First-principles data

| Formula | Space group | System | experiment | Functional | Remark | Result |
|---|---|---|---|---|---|---|
| cubic SrLu2Se4 | Fd-3m | - | - | DFT (PBEsol) | doubtful | hole mass (harmonic mean over directions) 0.884 m_e |
| trigonal Sr3S2Te | P-3m1 | - | - | r2SCANh | - | calculated smallest direct gap 2.991 eV |
| orthorhombic Y5SbBi4 | Immm | - | - | HSE06 hybrid DFT | - | formation energy -1.2 eV per atom |
| WO2Cl2 | Pmc21 | -2% biaxial strain in the (100) plane | - | rVV10 | - | volume 23 Å³ per atom |
| cubic TiPtCu4 | F-43m | - | - | WC | - | calculated band gap 0.0 eV |
| MgO | - | (110) in-plane biaxial strain of +3.6% | unstrained MgO (rocksalt, Fm-3m): electron mobility = 10 cm²/(V s) (300 K, Hall mobility) | PBEsol on HSE06 bands with spin–orbit coupling | - | electron mobility at 300 K (mean over directions) 246.4 cm²/(V s); electron mobility at 300 K (in the strained plane, on average) 248.7 cm²/(V s); electron mobility at 300 K (normal to the strained plane) 241.9 cm²/(V s) |
| trigonal GeSiC | P3m1 | under 12 GPa pressure | - | DFT-LDA | - | density of states within about 0.2 eV of the Fermi level 0.191 states/eV per atom |
| tetragonal MgCu2ZrTe4 | I-42m | - | - | r2SCAN+rVV10 | - | volume 30 Å³ per atom |
| monoclinic Mg5NbO6 | C2/m | - | - | vdW-DF-cx | doubtful: it includes the strain energy of another functional's geometry | formation energy -2.5 eV per atom |
| cubic MgZrRuRh | F-43m | - | - | PET-OMat-S (machine-learned potential) | - | lowest optical phonon at the zone centre (negative if imaginary) 154.8 cm⁻¹ |
| orthorhombic Cs2KRbSeS | I2_12_12_1 | - | - | HISS | - | bulk modulus 16 GPa |
| cubic Ba2VSbO6 | Fm-3m | - | - | r2SCAN meta-GGA | - | net magnetic moment 0.2 μB per atom |
| orthorhombic SnSiC | Imm2 | using the GeSiC cell parameters | - | HSE06 hybrid DFT | without LO-TO splitting | highest zone-center phonon frequency 776 cm⁻¹ |
| tetragonal ordered Sc0.5Al0.5N | P4/nmm | - | - | HSE06 hybrid DFT | - | formation energy -1.6 eV per atom |
| monoclinic Zn3SeTeS | Cc | - | - | HSE06 hybrid DFT | doubtful: it includes the strain energy of another functional's geometry | energy of mixing from Zn3SeTe2 and Zn3SeS2 in the Cc structure 21.05 meV/atom |
| monoclinic HfZrTi2Si2 | Cm | - | - | PET-MAD-S 1.6 (machine-learned potential) | - | shear modulus (Hill average) 79.78 GPa; Young's modulus (Hill average) 195.7 GPa; Poisson's ratio (Hill average) 0.227; longitudinal speed of sound in a polycrystal 5.796 km/s; transverse speed of sound in a polycrystal 3.447 km/s; elastic Debye temperature 438.7 K |